Computed values

crystal, symmetry, theory, "BR (300 K, r2SCAN) [GPa]"
monoclinic rhodium arsenide (RhAs2), "P21/c, No. 14", "r2SCAN, Reuss's bound at 300 K", 141.0
rhombohedral Sc2Cu17 intermetallic, "R-3m, No. 166", "r2SCAN, Reuss's bound at 300 K", 131.7
cubic platinum scandium oxide (Pt2Sc2O7), "Fd-3m, No. 227", "r2SCAN, Reuss's bound at 300 K", 217.1
cubic zirconium cobalt germanide (Zr6Co16Ge7), "Fm-3m, No. 225", "r2SCAN, Reuss's bound at 300 K", 164.4
monoclinic Zr4GeSi3, "P21/m, No. 11", "r2SCAN, Reuss's bound at 300 K", 139.5
tetragonal Cu13Al3 intermetallic, "P4/mmm, No. 123", "r2SCAN, Reuss's bound at 300 K", 144.4
orthorhombic Ga2SiO5, "Pnnm, No. 58", "r2SCAN, Reuss's bound at 300 K", 132.2
Fe3GaSn2, P6/mmm, "r2SCAN, Reuss's bound at 300 K", 100.0